Within LAK, antiperovskite La3AlC is found to have a volume of 29 Å³/atom.
Mg2ScPd2 (C2/m, #12) (+0.8% uniaxial strain along [001]) was studied in r2SCAN meta-GGA, where its volume equals 18 Å³/atom.